Calculated properties

## low-density a-InGaZnO4 (5.24 g/cm³) with interstitial H, model 5 (168 atoms/cell), Fermi level at E_C, reservoir ½H2
HSE06 hybrid DFT results
remark: a learned potential made the glass; not checked against measurements
formation energy at the most stable site (charge +1): -0.88 eV
formation energy at the most stable site (charge -1, counting only the hydride at -1): 0.48 eV
formation energy at the most stable site (charge -1, as a hydroxyl beside two trapped electrons): -0.07 eV